Formula, Symmetry, Case, Method, Remark, Result
orthorhombic MgSn4N5, Immm, -, PBEsol, -, formation energy from the elements 0.16 eV/atom
monoclinic Si2H2Cl4, P21/c, at p = 1 GPa, rVV10, -, mean atomic volume 20.6 Å^3/atom
orthorhombic TiNbCo5Ni, Pmm2, -, PBEsol, -, DOS near EF (about ±0.2 eV) 1.040 states/eV per atom; spin polarization near the Fermi level -29.18 %; maximum local spin moment 0.847 μ_B
MgCoIrSn, F-43m, +1.5% biaxial strain in the (110) plane, PBEsol+SOC, -, magnetic moment 0.09 Bohr magnetons per atom
trigonal HfSnS2Te2, P-3m1, -, LDA, -, DOS near EF (about ±0.2 eV) 0.206 states/eV per atom
Sn5STe4, R3m, -, PBEsol, -, formation energy from the elements -0.32 eV/atom
cubic Sr2ZrHfO6, Fm-3m, lattice fixed to that of Sr2ZrTiO6, PBEsol, doubtful, hole effective mass (harmonic mean over directions) 1.261 m0
orthorhombic LuTeF, Cmcm, -, rev-vdW-DF2, -, crystal density 7.632 g/cc; mean distance to the closest neighbouring atom 2.503 Å; unit-cell parameter a 5.927 Å; lattice parameter b 11.48 Å; length of lattice vector c 4.113 Å; Lu-site bond distance averaged over the first neighbor shell 2.270 Å